BaTaNbO6 (Cm), -0.75% uniaxial strain along [001]; RS-DDH; calculated energy band gap 6.0 eV
Fe3MoSi2 (P4/mmm); HISS; calculated energy band gap 0.0 eV